Crystal	Space group	Case	Method	Remark	Result
Cd2SSe	R3m	+1.5% biaxial strain in the (0001) plane	DFT (PBEsol)	-	mh* (harmonic average over directions) 0.191 m_e; strain energy per atom 2.997 meV/atom; mean in-plane normal stress in the tension-positive convention 1.357 GPa
1T-SSeSn	-	under biaxial strain of +1% in the (0001) plane	PBEsol+D3(BJ)	-	mh* (harmonic average over directions) 0.511 m_e; strain energy per atom 1.712 meV/atom; mean in-plane normal stress in the tension-positive convention 1.281 GPa
La2ScYO6 (lanthanum scandium yttrium oxide)	P4/mmm	-	DFT (PBEsol)	doubtful	mh* (harmonic average over directions) 0.681 m_e
cubic perovskite O3SnSr	-	-	DFT (PBEsol)	doubtful	mh* (harmonic average over directions) 1.002 m_e